DFT results

| formula | symmetry | system | lab value | method | remark | result |
|---|---|---|---|---|---|---|
| Mg2ZnNiF8 | P-1 | - | - | hybrid DFT (HSE06) | - | theoretical energy band gap 6.51 eV |
| Ti5Sn2 | C2/m | - | - | hybrid DFT (HSE06) | - | density of states within about 0.4 eV of the Fermi energy 0.681 states/eV per atom |
| BaZnO2 | P3_121, No. 152 | - | a = 5.927 Å (hexagonal, distorted low-quartz type) | hybrid DFT (HSE06) | - | unit-cell edge length a 5.887 Å; lattice constant c 6.726 Å; mass density 5.791 g/cm3; average nearest-neighbor distance 2.110 Å; mean Zn–neighbor distance (4 nearest neighbors) 1.978 Å |
| Cs2Te3 | Immm | (100) surface, 8.8 Å film | - | DFT (PBEsol) | - | valence band maximum below the vacuum level 3.37 eV |
| HfPdAs | P-62m, No. 189 | (10-10) surface plane, 5.7 Å thick | - | r2SCAN+SOC | doubtful: it includes the strain energy of another functional's geometry | surface energy γ 1.58 J m-2 |
| Zr2Mo3Ge4 | P2_1/c, No. 14 | (010) surface plane, 10.2 Å thick | - | PET-OMat-S (machine-learned potential) | - | surface energy γ 1.74 J m-2 |
| Ti3RuPd4 | P4/mmm, No. 123 | neutral titanium monovacancy (14-fold site), supercell size: 32 atoms, reference: pure elements | - | DFT (r2SCAN) | - | defect formation enthalpy ΔHf 3.49 eV |
| Ba2Mg4Sn3Sb | P-4m2, No. 115 | antimony-site bismuth, 1/4 substitution | - | hybrid DFT (HSE06) | doubtful: it includes the strain energy of another functional's geometry | substitutional energy 0.18 eV |